DFT results

Cl-covered Ru(10-10) at a coverage of 6.5 Cl atoms/nm², starting from the clean surface, reaction 1/2 Cl2(g) → Cl(surface), lateral cell area of 0.92 nm² / RPBE//r²SCAN+rVV10 (remark: r2SCAN+rVV10 missed its lab check; r2SCAN+rVV10's magnetism here may be an artefact) / ΔEr averaged over coverage from 0 to this value: -1.94 eV / mean energy of reaction for raising the coverage from 4.4 per nm² to this value: -1.37 eV
clean p(2×2)-reconstructed Ge(100) surface with asymmetric (buckled) dimers after uptake of 3.1 S atoms/nm², reaction 1/2 S2(g) → S(surface), lateral cell area of 1.28 nm² / r²SCAN+rVV10 (remark: this method missed its lab check on metals; a rebuilt layer, which a real surface needn't reach) / ΔEr averaged over coverage from 0 to this value: -1.78 eV / mean energy of reaction for raising the coverage from 1.6 per nm² to this value: -1.83 eV